Calculated properties

Crystal  Case  Theory  Remark  Isotropic ¹¹⁵In hyperfine coupling [MHz]  Principal ¹¹⁵In hyperfine value (smallest in size) [MHz]  Principal ¹¹⁵In hyperfine value (middle in size) [MHz]  Principal ¹¹⁵In hyperfine value (largest in size) [MHz]
a-InGaZnO4 (cooling rate 270 K/ps)  In atom (neighbours O at 2.03, 2.06, 2.11 and 2.13 Å; nearest metal Zn at 3.09 Å; 7.7 Å from the defect) at an O vacancy holding one H (charge 0; as H on metal; the missing O was bonded to 1 In and 2 Ga; nearest metals Ga at 1.7 Å, Ga at 1.7 Å, Zn at 2.9 Å, In at 3.4 Å and Zn at 3.5 Å)  r²SCAN  not checked against measurements; a learned potential made the glass; this method's Ga and In couplings were 30 to 70% too small in two measured radicals; the isotropic part lacks core polarization; this form is never the stable one in HSE06  98.0  95.0  95.0  104